DFT results

Ra2SrPo3 (P-3m1) / HISS / effective mass of electrons: 0.35 m0
Mo<sub>2</sub>RuV<sub>3</sub>(0 1 0) surface (Cmmm), film 6.4 angstroms in thickness / r²SCAN+D3(BJ)-ATM / density of states N(E) averaged over approximately E<sub>F</sub> ± 0.2 eV: 0.983 states/eV per atom